When the cubic LaSn3(111)/rhombohedral RbLaO2(0001) contact is calculated with r²SCAN+rVV10 with HSE06 band edges (remark: this method failed a lab check: a barrier's change between two metals on one substrate), the Schottky barrier height for electrons is 4.03 eV and the Schottky barrier height for holes is 0.71 eV.
We ran r²SCAN+rVV10 with HSE06 band edges on the fcc Rh(111)/rhombohedral KYS2(0001) contact (remark: this method failed a lab check: a barrier's change between two metals on one substrate) and found that its Schottky barrier height for electrons is 2.94 eV and its Schottky barrier height for holes is 0.31 eV.
When Fm-3m CdF2(110) on R-3 ZnSnF6(01-12) is calculated with r²SCAN+rVV10 with HSE06 band edges, the valence band lineup (CdF2 measured from ZnSnF6) is 3.35 eV and the conduction band lineup (CdF2 measured from ZnSnF6) is 2.25 eV.
When the ErSb/BeTe(001) interface is calculated with r²SCAN with HSE06 band edges (remark: this method failed a lab check: a barrier's change between two contacts on one III–V crystal; this method failed a lab check: a barrier's change between two nitrides or other such compounds on Si or Ge; 4f levels left out), the Schottky barrier height for electrons is 2.03 eV and the Schottky barrier height for holes is 0.38 eV.
We ran r²SCAN+rVV10 with HSE06 band edges on triclinic HfZrO4(001) [baddeleyite (001)]/α-Cr2O3(01-12) and found that its valence band lineup (HfZrO4 measured from Cr2O3) is -1.46 eV and its conduction band lineup (HfZrO4 measured from Cr2O3) is -0.64 eV.
When Te replacing As at the interface between In0.5Al0.5As and the In0.5Ga0.5As(001) substrate (1.44 x 10^14 cm^-2) is calculated with r²SCAN, the interfacial segregation energy relative to bulk In0.5Ga0.5As is 0.08 eV, the interfacial segregation energy relative to bulk In0.5Al0.5As is -0.26 eV and the impurity energy difference (In0.5Al0.5As bulk minus In0.5Ga0.5As bulk) is 0.34 eV.
We ran r²SCAN+rVV10 on ML BiOI/HfN(100) and found that its unrelaxed work of separation W_sep is 1.009 J/m^2, its interfacial spacing is 3.026 Å, its work function Φ of the contact is 2.247 eV and its vacuum-level shift ΔE_vac upon sheet adsorption is 1.706 eV.
We ran r²SCAN+rVV10 on orthorhombic Nb5B6(010)/B2 YAg(100) and found that its shortest interatomic distance across the interface is 2.98 Å and its contact potential difference Φ(Nb5B6) − Φ(YAg) is 0.69 eV.
When NiSc on amorphous Al2O3 is calculated with r²SCAN (remark: a learned potential made the glass), the vacuum work function of the electrode cleaved from the insulator is 3.005 eV and the unrelaxed work of separation is 3.143 J/m^2.
We ran r²SCAN on the Zr2Si/Si(001) interface, with interfacial Ca and found that its specific interface energy γi is 0.47 J/m^2.
When rhombohedral Sb(0001)/tetragonal Sr3Ti2O7(001) is calculated with r²SCAN+rVV10, the shortest interatomic distance across the interface is 3.47 Å and the interface dipole (ID) is 0.65 eV.
We ran r²SCAN on the a-HfO2–Al3Sr interface (remark: a learned potential made the glass) and found that its vacuum work function of the electrode cleaved from the insulator is 2.658 eV and its unrelaxed work of separation is 1.723 J/m^2.
When RuAl(110) in contact with SrO(001) is calculated with r²SCAN+rVV10 (remark: this method failed a lab check: a work of adhesion's change between two substrates), the interfacial cleavage energy is 1.17 J/m^2, the work of adhesion (lesser of the work of separation and twice the metal surface energy) is 1.17 J/m^2 and the Young's contact angle is 125 °.
When the a-Al2O3–crystalline Ti3ZrN4 interface, with 2 O/nm² at the interface is calculated with r²SCAN with HSE06 band edges (remark: a learned potential made the glass; doubtful), the Schottky barrier height for holes is 4.245 eV.
When the cubic CoSi(100)/C-type Lu2O3(100) contact is calculated with r²SCAN+rVV10 with HSE06 band edges (remark: this method failed a lab check: a barrier's change between two metals on one substrate), the Schottky barrier height for electrons is 2.20 eV and the Schottky barrier height for holes is 3.51 eV.
When Pnnm RuAs2(010) on Pnma BaCl2(001) is calculated with r²SCAN+rVV10 with HSE06 band edges, the valence band lineup (RuAs2 measured from BaCl2) is 2.09 eV and the conduction band lineup (RuAs2 measured from BaCl2) is -3.16 eV.
We ran r²SCAN+rVV10 on P4/nmm LaOF(101) on Fm-3m Ir(111) (remark: this method missed its lab check) and found that its bulk static dielectric constant of the film material along the film normal is 13.5 and its bulk ε∞ of the film material along the surface normal is 3.42.
When cubic Ag2O(100)/rhombohedral KLaTe2(10-14) is calculated with r²SCAN+rVV10 with HSE06 band edges, the valence band lineup (Ag2O measured from KLaTe2) is -0.69 eV and the conduction band lineup (Ag2O measured from KLaTe2) is -1.62 eV.
When rock-salt MgO(100)/cubic NiAl(110) is calculated with r²SCAN+rVV10 (remark: this method missed its lab check), the optical dielectric constant of the film along the surface normal is 3.02.
We ran r²SCAN on the a-HfO2–Mo3Zn interface (remark: a learned potential made the glass) and found that its vacuum work function of the electrode cleaved from the insulator is 4.046 eV and its unrelaxed work of separation is 1.768 J/m^2.
We ran r²SCAN+rVV10 on CsCl-type TmTl(110)/HfO2(011) (Pbca) (remark: this method failed a lab check: work of separation) and found that its work of separation (WoS) is 1.82 J/m^2.
When Pt3Sn(111) in contact with B-terminated TiB2(0001) is calculated with r²SCAN+rVV10, the interfacial separation is 2.09 Å.
When the ScCu/diamond(111) interface is calculated with r²SCAN with HSE06 band edges (remark: this method failed its lab check), the Schottky barrier height for electrons is 4.18 eV and the Schottky barrier height for holes is 1.12 eV.
When tetragonal Ga2AsP(100) [zincblende (110)]/tetragonal LaOF(100) is calculated with r²SCAN+rVV10, the work of separation (WoS) is 1.52 J/m^2, the shortest interatomic distance across the interface is 1.91 Å and the interface dipole (ID) is 2.66 eV.